{"compound": "PaPt3", "space_group": "P63/mmc", "system": "(0001) facet, 7.5 Å thick", "method": "r²SCAN", "average nearest-neighbor distance ⟨d_NN⟩ [Å]": 2.844, "z_max − z_min of the slab's atomic positions [Å]": 4.933, "minimum interatomic distance [Å]": 2.835}
{"compound": "VO2", "system": "film, in (100) orientation,, ~11 Å thick, outermost O replaced by Se", "method": "GGA-PBEsol", "average nearest-neighbor distance ⟨d_NN⟩ [Å]": 1.914, "vertical distance between the top and bottom atoms [Å]": 12.49, "nearest-neighbour distance from a substitution site to the rest of the slab [Å]": 2.419}
{"compound": "ordered Ge0.5Si0.5O2", "space_group": "Pmn21", "system": "(100) facet, 5.5 Å thick", "method": "DFT-LDA", "average nearest-neighbor distance ⟨d_NN⟩ [Å]": 1.700, "z_max − z_min of the slab's atomic positions [Å]": 5.513, "minimum interatomic distance [Å]": 1.657}
{"compound": "Cd2ZnTe3", "space_group": "I-4m2", "system": "(100) facet, 4.6 Å thick", "method": "GGA-PBE", "average nearest-neighbor distance ⟨d_NN⟩ [Å]": 2.703, "z_max − z_min of the slab's atomic positions [Å]": 2.815, "minimum interatomic distance [Å]": 2.597}
{"compound": "Co2Cu", "space_group": "I4/mmm", "system": "(100) facet, 6.4 Å thick", "method": "GGA-PBE", "average nearest-neighbor distance ⟨d_NN⟩ [Å]": 2.403, "z_max − z_min of the slab's atomic positions [Å]": 5.088, "minimum interatomic distance [Å]": 2.344}
{"compound": "AgAlTe2", "space_group": "P3m1", "system": "(11-20) facet, 4.4 Å thick", "method": "GGA-PBEsol", "average nearest-neighbor distance ⟨d_NN⟩ [Å]": 2.573, "z_max − z_min of the slab's atomic positions [Å]": 3.332, "minimum interatomic distance [Å]": 2.524}
{"compound": "AgAs2", "space_group": "Pnnm", "system": "(001) facet, 11.3 Å thick", "method": "GGA-PBE", "average nearest-neighbor distance ⟨d_NN⟩ [Å]": 2.535, "z_max − z_min of the slab's atomic positions [Å]": 9.164, "minimum interatomic distance [Å]": 2.470}
{"compound": "ordered Cd0.5Zn0.5Se", "space_group": "P3m1", "system": "(11-20) facet, 4.2 Å thick", "method": "GGA-PBE", "average nearest-neighbor distance ⟨d_NN⟩ [Å]": 2.455, "z_max − z_min of the slab's atomic positions [Å]": 2.719, "minimum interatomic distance [Å]": 2.403}
{"compound": "In6Se5S", "space_group": "Cm", "system": "isolated sheet, 1-layer", "method": "r2SCAN+D3(BJ)", "average nearest-neighbor distance ⟨d_NN⟩ [Å]": 2.614, "vertical distance between the top and bottom atoms [Å]": 5.383, "unit-cell edge length a [Å]": 3.991, "b-axis lattice constant [Å]": 20.72}
{"compound": "SrBi2O4", "space_group": "C2/m", "system": "sheet, 1 layer", "method": "PBE+D3(BJ)", "average nearest-neighbor distance ⟨d_NN⟩ [Å]": 2.149, "vertical distance between the top and bottom atoms [Å]": 6.788, "unit-cell edge length a [Å]": 4.357, "b-axis lattice constant [Å]": 6.036}
{"compound": "TiNbB2", "space_group": "Pmn21", "system": "(100) facet, 6.2 Å thick", "method": "GGA-PBE", "average nearest-neighbor distance ⟨d_NN⟩ [Å]": 2.028, "z_max − z_min of the slab's atomic positions [Å]": 4.688, "minimum interatomic distance [Å]": 1.734}
{"compound": "NaCl-type LaSb", "system": "(110) facet, 4.6 Å thick", "method": "GGA-PBEsol", "average nearest-neighbor distance ⟨d_NN⟩ [Å]": 3.065, "z_max − z_min of the slab's atomic positions [Å]": 2.261, "minimum interatomic distance [Å]": 3.065}
{"compound": "ordered In0.5Ga0.5S0.5Se0.5", "space_group": "R3m", "system": "isolated sheet, 2 monolayers", "method": "PBE+D3(BJ)", "average nearest-neighbor distance ⟨d_NN⟩ [Å]": 2.513, "vertical distance between the top and bottom atoms [Å]": 13.07, "mean interlayer distance [Å]": 8.030}
{"compound": "HfN", "space_group": "P63/mmc", "system": "(10-10) surface, 8.2 Å film", "method": "GGA-PBE", "average nearest-neighbor distance ⟨d_NN⟩ [Å]": 2.220, "z_max − z_min of the slab's atomic positions [Å]": 6.842, "minimum interatomic distance [Å]": 2.184}
{"compound": "InGa2N3", "space_group": "Imm2", "system": "(010) facet, 5.0 Å thick", "method": "GGA-PBE", "average nearest-neighbor distance ⟨d_NN⟩ [Å]": 1.937, "z_max − z_min of the slab's atomic positions [Å]": 3.630, "minimum interatomic distance [Å]": 1.880}
{"compound": "ordered In0.5Ga0.5Te", "space_group": "P63mc", "system": "isolated sheet, 2 monolayers", "method": "PBE+D3(BJ)", "average nearest-neighbor distance ⟨d_NN⟩ [Å]": 2.691, "vertical distance between the top and bottom atoms [Å]": 13.92, "mean interlayer distance [Å]": 8.591}
{"compound": "NbWS2Se2", "space_group": "Cm", "system": "isolated sheet, 2 monolayers", "method": "PBE+D3(BJ)", "average nearest-neighbor distance ⟨d_NN⟩ [Å]": 2.462, "vertical distance between the top and bottom atoms [Å]": 9.368, "mean interlayer distance [Å]": 6.091}
{"compound": "InAl2P3", "space_group": "P3m1", "system": "(11-20) facet, 8.0 Å thick", "method": "GGA-PBE", "average nearest-neighbor distance ⟨d_NN⟩ [Å]": 2.385, "z_max − z_min of the slab's atomic positions [Å]": 6.829, "minimum interatomic distance [Å]": 2.331}
{"compound": "rhombohedral Bi", "space_group": "R-3m", "system": "(0001) facet, 7.7 Å thick", "method": "DFT-LDA", "average nearest-neighbor distance ⟨d_NN⟩ [Å]": 3.046, "z_max − z_min of the slab's atomic positions [Å]": 5.493, "minimum interatomic distance [Å]": 3.046}
{"compound": "BeTiCTe", "space_group": "R3m", "system": "(11-20) surface, 10.0 Å film", "method": "GGA-PBEsol", "remark": "doubtful: the cells may differ in a second way, such as a distortion that only some of them made, so their differences needn't come from the stated change", "average nearest-neighbor distance ⟨d_NN⟩ [Å]": 2.024, "z_max − z_min of the slab's atomic positions [Å]": 11.06, "minimum interatomic distance [Å]": 1.715}
{"compound": "BaPtSi3", "space_group": "I4mm", "system": "(100) facet, 4.4 Å thick", "method": "r²SCAN", "average nearest-neighbor distance ⟨d_NN⟩ [Å]": 2.616, "z_max − z_min of the slab's atomic positions [Å]": 3.164, "minimum interatomic distance [Å]": 2.392}
{"compound": "BaCuP", "space_group": "P63/mmc", "system": "(11-20) facet, 6.3 Å thick", "method": "GGA-PBE", "average nearest-neighbor distance ⟨d_NN⟩ [Å]": 2.585, "z_max − z_min of the slab's atomic positions [Å]": 4.483, "minimum interatomic distance [Å]": 2.272}
{"compound": "PtTe", "space_group": "R-3m", "system": "sheet, 3 layers", "method": "rev-vdW-DF2", "average nearest-neighbor distance ⟨d_NN⟩ [Å]": 2.620, "vertical distance between the top and bottom atoms [Å]": 17.49, "mean interlayer distance [Å]": 6.745}
{"compound": "face-centered cubic Pd", "system": "(001) facet, 11.7 Å thick", "method": "r²SCAN", "average nearest-neighbor distance ⟨d_NN⟩ [Å]": 2.751, "z_max − z_min of the slab's atomic positions [Å]": 9.705, "minimum interatomic distance [Å]": 2.747}
{"compound": "Al", "system": "(111) film, about 12 Å thick, with Sb for the outermost Al", "method": "GGA-PBE", "average nearest-neighbor distance ⟨d_NN⟩ [Å]": 2.858, "vertical distance between the top and bottom atoms [Å]": 10.46, "nearest-neighbour distance from a substitution site to the rest of the slab [Å]": 3.293}
{"compound": "S", "space_group": "Cmmm", "system": "(001) surface, 15.5 Å film", "method": "GGA-PBE", "remark": "doubtful", "average nearest-neighbor distance ⟨d_NN⟩ [Å]": 2.234, "z_max − z_min of the slab's atomic positions [Å]": 13.43, "minimum interatomic distance [Å]": 2.059}
{"compound": "Ge2BiSbTe5", "space_group": "Cm", "system": "(010) facet, 9.1 Å thick", "method": "r²SCAN", "average nearest-neighbor distance ⟨d_NN⟩ [Å]": 2.781, "z_max − z_min of the slab's atomic positions [Å]": 6.119, "minimum interatomic distance [Å]": 2.684}
{"compound": "NbSnSe2Te2", "space_group": "P2/m", "system": "isolated sheet, 2 monolayers", "method": "PBE+D3(BJ)", "average nearest-neighbor distance ⟨d_NN⟩ [Å]": 2.671, "vertical distance between the top and bottom atoms [Å]": 9.788, "mean interlayer distance [Å]": 6.237}
{"compound": "IrCoSi2", "space_group": "Pmc21", "system": "(010) facet, 18.6 Å thick", "method": "GGA-PBE", "average nearest-neighbor distance ⟨d_NN⟩ [Å]": 2.299, "z_max − z_min of the slab's atomic positions [Å]": 17.54, "minimum interatomic distance [Å]": 2.261}
{"compound": "TiCo2Al", "space_group": "P4/mmm", "system": "(110) facet, 8.3 Å thick", "method": "GGA-PBEsol", "average nearest-neighbor distance ⟨d_NN⟩ [Å]": 2.423, "z_max − z_min of the slab's atomic positions [Å]": 6.408, "minimum interatomic distance [Å]": 2.345}
{"compound": "ordered Cd0.5Hg0.5S0.5Se0.5", "space_group": "R3m", "system": "(11-20) facet, 4.2 Å thick", "method": "GGA-PBEsol", "average nearest-neighbor distance ⟨d_NN⟩ [Å]": 2.489, "z_max − z_min of the slab's atomic positions [Å]": 2.694, "minimum interatomic distance [Å]": 2.451}
{"compound": "orthorhombic NiGe", "space_group": "Pnma", "system": "(100) surface, 8.1 Å film", "method": "GGA-PBE", "average nearest-neighbor distance ⟨d_NN⟩ [Å]": 2.376, "z_max − z_min of the slab's atomic positions [Å]": 7.320, "minimum interatomic distance [Å]": 2.336}